[r2SCAN on r2SCAN+rVV10 geometries] adsorbate-free Cu (100) facet, surface Cu atom (bonded to 8 Cu, and to 2 O of the adsorbate; level with the adsorbate-free surface's top heavy atom) beside reacted H2O2 (split into 2 × OH (on Cu)), coverage = 0.99/nm2 (remark: other products may be lower): Bader atomic charge q(Cu) in the electronic ground state = 0.32 e, Bader charge of Cu with the core hole (hole charge included) = 0.82 e